First-principles data

LDA gives CaGa2O7P2 (R32) a hole conductivity effective mass (directional harmonic mean) of 1.682 m0.
rev-vdW-DF2 gives Cu3S5SeY3 (P31m) a hole conductivity effective mass (directional harmonic mean) of 0.299 m0.
r2SCAN predicts that Ba2Cl2O2Zn (C2/m) (remark: doubtful) has a hole conductivity effective mass (directional harmonic mean) of 2.446 m0.
PBEsol predicts that Pt3Si2SnTi3 (Imm2) has a hole conductivity effective mass (directional harmonic mean) of 0.740 m0, a Hill shear modulus of 69.77 GPa, a Young's modulus (Voigt–Reuss–Hill average) of 183.8 GPa, a νH of 0.318 and a longitudinal sound velocity vl (polycrystalline) of 5.237 km/s.
r2SCAN gives GeNNaO (Pmmn) (remark: doubtful) a hole conductivity effective mass (directional harmonic mean) of 0.686 m0.
PBEsol gives Cd2SiTe4 (I-42m) (remark: doubtful) a hole conductivity effective mass (directional harmonic mean) of 0.512 m0.
GLLB-SC predicts that Cd2HgS4Zn (Pmm2) has a hole conductivity effective mass (directional harmonic mean) of 0.382 m0.
HSE06 predicts that MnSe4Zn3 (P-43m) has a hole conductivity effective mass (directional harmonic mean) of 0.432 m0 and a maximum site-projected spin moment of 4.394 μB.
TASK gives aluminum orthovanadate (Cmcm) a hole conductivity effective mass (directional harmonic mean) of 2.021 m0.
r2SCAN gives BaSO4 (I41/amd) (remark: doubtful) a hole conductivity effective mass (directional harmonic mean) of 5.482 m0.
PBEsol gives AlB2FeO6 (R-3) (remark: not the ground state; doubtful) a hole conductivity effective mass (directional harmonic mean) of 2.646 m0.
r2SCAN predicts that S3Se3Sn4Zn2 (P3m1) has a hole conductivity effective mass (directional harmonic mean) of 0.390 m0.
r2SCAN+D3(BJ)-ATM gives calcium nitride fluoride (Fd-3m) (remark: doubtful) a hole conductivity effective mass (directional harmonic mean) of 2.996 m0.
PBEsol gives Al2GeMgO6 (R3) a hole conductivity effective mass (directional harmonic mean) of 2.069 m0, a Hill shear modulus of 125.0 GPa, a Young's modulus (Voigt–Reuss–Hill average) of 313.1 GPa, a c11 of 401.4 GPa and a c12 of 147.3 GPa.
PBEsol predicts that SnSiO4 (P2/c) (remark: doubtful) has a hole conductivity effective mass (directional harmonic mean) of 1.959 m0.
r2SCAN predicts that MgCdZnS3 (P3m1) has a hole conductivity effective mass (directional harmonic mean) of 0.518 m0.
r2SCAN+D3(BJ) gives BrCsF2 (P63/mmc) a hole conductivity effective mass (directional harmonic mean) of 3.452 m0.
MGGAC gives BiS2Sb3Te4 (Pm) a hole conductivity effective mass (directional harmonic mean) of 0.173 m0.
r2SCAN predicts that LiMgO2Rb (C2/m) (remark: doubtful) has a hole conductivity effective mass (directional harmonic mean) of 3.337 m0.
PBEsol gives Rb4H2O2BrCl (Pm) (remark: doubtful) a hole conductivity effective mass (directional harmonic mean) of 9.286 m0.
rSCAN gives AlGaS2Se (Cm) a hole conductivity effective mass (directional harmonic mean) of 1.049 m0.
GLLB-SC predicts that Mg2PbSe4Zn (I-42m) has a hole conductivity effective mass (directional harmonic mean) of 0.820 m0.
r2SCAN+D3(BJ) predicts that BaNa2Sb2Sr (P-4m2) has a hole conductivity effective mass (directional harmonic mean) of 1.085 m0.
rev-vdW-DF2 gives Ca4S3Se2Sr2Te (C2) a hole conductivity effective mass (directional harmonic mean) of 0.443 m0.